Task: estimate the PBEsol ΔSCF on r2SCAN+rVV10 geometries result for an O atom (in CH3O3S; bonded to S, and to Si of the surface) of the adsorbed product of the step OH* + MeSO3H → O3SMe* + H2O on amorphous SiO2 with a surface OH density of 4.1 nm⁻² (areal coverage of 0.69 per square nanometer) (remark: its lab check passed, but had no case like this; one small patch, and a learned potential made the glass; the surface is metastable, as it has a lower form; the product may have lower forms).
Answer: O 1s XPS binding energy referred to the vacuum level of the surface before adsorption and calibrated to a single measured peak 539.37 eV and O 1s BE shift from the substrate signal 1.21 eV

Q: What does HSE06 ΔSCF on r2SCAN+rVV10 geometries give for a surface O atom (bonded to 3 Al; 3.3 Å below the adsorbate-free surface's top heavy atom) beside intact adsorbed AlMe2(OiPr) on amorphous Al2O3 with a surface OH density of 7.2 nm⁻² (areal coverage of 0.90 per square nanometer) (remark: its lab check passed, but had no case like this; one small patch, and a learned potential made the glass; the surface is metastable, as it has a lower form; a bond of the surface opens)?
A: The O 1s XPS binding energy referred to the vacuum level of the surface before adsorption and calibrated to a single measured peak is 536.79 eV and the O 1s BE shift from the substrate signal is 0.80 eV.